## gas-phase ion-pair formation e⁻ + GaH3(NMe3) → GaH2(NMe3)⁺ + H⁻ + e⁻
CCSD(T)//ωB97X-D3(BJ) results
remark: not checked against measurements
thermodynamic energy threshold E_thr at 0 K: 8.17 eV

## the gas-phase dissociative ionization e⁻ + TeO3 → TeO2⁺ + O + 2 e⁻
r²SCAN-D4//ωB97X-D3(BJ) results
remark: not checked against measurements
thermodynamic energy threshold E_thr at 0 K: 12.65 eV

## gas-phase dissociative electron attachment e⁻ + SiI(NMe2)3 → SiI(NMe2)2 + NMe2⁻
ωB97M-V//ωB97X-D3(BJ) results
remark: not checked against measurements
thermodynamic energy threshold E_thr at 0 K: 3.70 eV

## the gas-phase dissociative electron attachment e⁻ + Sn(NH2)2 → Sn(NH2) + NH2⁻
r²SCAN-D4//ωB97X-D3(BJ) results
remark: not checked against measurements
thermodynamic energy threshold E_thr at 0 K: 2.55 eV

## the gas-phase dissociative ionization e⁻ + SnH2I2 → SnHI2 + H⁺ + 2 e⁻
B2GP-PLYP-D3(BJ)//ωB97X-D3(BJ) results
remark: not checked against measurements
thermodynamic energy threshold E_thr at 0 K: 16.36 eV

## dissociative electron attachment to gas-phase TeO2Br2 yielding O⁻ and TeOBr2
PBE0-D3(BJ)//ωB97X-D3(BJ) results
remark: not checked against measurements
thermodynamic energy threshold E_thr at 0 K: 0.59 eV

## gas-phase dissociative electron attachment e⁻ + P(OEt) → P⁻ + OEt
PBE0-D3(BJ)//ωB97X-D3(BJ) results
remark: not checked against measurements; a structure keeps a stray imaginary mode
thermodynamic energy threshold E_thr at 0 K: 2.45 eV

## the gas-phase ion-pair formation e⁻ + Ti(O)H → TiH⁺ + O⁻ + e⁻
ωB97M-V//ωB97X-D3(BJ) results
remark: not checked against measurements; unsure, as CCSD(T) disagrees
thermodynamic energy threshold E_thr at 0 K: 11.93 eV

## reaction Cu(NH2)2(g) + e⁻ → Cu(NH2)⁻(g) + NH2(g)
PBE0-D3(BJ)//ωB97X-D3(BJ) results
remark: not checked against measurements; the double hybrid and the other functionals disagree
thermodynamic energy threshold E_thr at 0 K: 2.06 eV

## the gas-phase dissociative electron attachment e⁻ + IrO2H2 → IrO2H + H⁻
B2GP-PLYP-D3(BJ)//ωB97X-D3(BJ) results
remark: not checked against measurements
thermodynamic energy threshold E_thr at 0 K: 1.07 eV

## the gas-phase dissociative electron attachment e⁻ + RhCp(CO) → Rh(CO) + Cp⁻
CCSD(T)//ωB97X-D3(BJ) results
remark: not checked against measurements; some of this molecule's thresholds have a large triples correction; a ground state's spin is unsure
thermodynamic energy threshold E_thr at 0 K: 1.41 eV

## Cl atom elimination from SiF2Cl2 upon gas-phase electron capture to leave the SiF2Cl⁻ anion
ωB97M-V//ωB97X-D3(BJ) results
remark: not checked against measurements
thermodynamic energy threshold E_thr at 0 K: 2.22 eV

## gas-phase dissociative electron attachment e⁻ + Mo(NtBu)2Cl2 → Mo(NtBu)Cl2 + NtBu⁻
B2GP-PLYP-D3(BJ)//ωB97X-D3(BJ) results
remark: not checked against measurements; the double hybrid and the other functionals disagree
thermodynamic energy threshold E_thr at 0 K: 4.90 eV

## gas-phase ion-pair formation e⁻ + BMe(OtBu) → BMe⁺ + OtBu⁻ + e⁻
B2GP-PLYP-D3(BJ)//ωB97X-D3(BJ) results
remark: not checked against measurements
thermodynamic energy threshold E_thr at 0 K: 11.64 eV

## the gas-phase ion-pair formation e⁻ + Ru(dmbd)(CO)3 → Ru(CO)3⁻ + dmbd⁺ + e⁻, dmbd: 2,3-dimethylbutadiene
r²SCAN-D4//ωB97X-D3(BJ) results
remark: not checked against measurements
thermodynamic energy threshold E_thr at 0 K: 9.00 eV

## gas-phase dissociative electron attachment e⁻ + GeMeF → GeMe + F⁻
B2GP-PLYP-D3(BJ)//ωB97X-D3(BJ) results
remark: not checked against measurements
thermodynamic energy threshold E_thr at 0 K: 2.08 eV